Simulation summary

DFT-HSE06 run on cubic MnTe [Fm-3m, cubic], under biaxial strain of +1.5% in the (111) plane (remark: not the ground state) finished: largest spin moment on one atom = 4.552 μB [experiment: unstrained MnTe (NiAs type, P63/mmc): ordered moment = 5 μB (for Mn)]